First-principles data

Within r²SCAN+D3(BJ), a two-dimensional crystal of 1T'-tungsten ditelluride in P2_1/m, #11 (2-layer) is found to have an energy of cleavage of 0.44 J/m2.
Within r²SCAN+rVV10, a sheet of CaMnCl6 in C2 (1 layer) is found to have an energy of cleavage of 0.17 J/m2.
A sheet of WMoS2Se2 in P2/m (2 layers) was studied in HSE06+D3, where its energy of cleavage equals 0.39 J/m2.
A sheet of W2S3Se in Pc (1 layer) was studied in PET-OMat-S+D3(BJ) (machine-learned potential), where its energy of cleavage equals 0.52 J/m2.
Within r²SCAN+D3(BJ), a two-dimensional crystal of lithium hafnium chloride in R-3, #148 (2-layer) is found to have an energy of cleavage of 0.20 J/m2.
Within rVV10, a two-dimensional crystal of aluminum selenide in P3m1, #156 (1 layer thick) is found to have an energy of cleavage of 0.40 J/m2.
Within rVV10, a two-dimensional crystal of Pb5S2I6 in C2/m, #12 (1 layer thick) is found to have an energy of cleavage of 0.35 J/m2.
A two-dimensional crystal of LaPtI in P-3m1, #164 (2-layer) was studied in rVV10, where its energy of cleavage equals 0.30 J/m2.
Within LDA+U, a sheet of Na2UI6 in R-3 (2 layers) (remark: doubtful: the reference from which the result counts may be unsound) is found to have an energy of cleavage of -0.20 J/m2.
Within HSE06+D3, a two-dimensional crystal of LuH2Br in R-3m, #166 (2-layer) is found to have an energy of cleavage of 0.20 J/m2.
A two-dimensional crystal of gallium monochloride in C2/m, #12 (2-layer) was studied in r²SCAN+D3(BJ), where its energy of cleavage equals 0.19 J/m2.
Within r²SCAN+D3(BJ), a two-dimensional crystal of HfSSe in P2_1/m, #11 (1 layer thick) is found to have an energy of cleavage of 0.33 J/m2.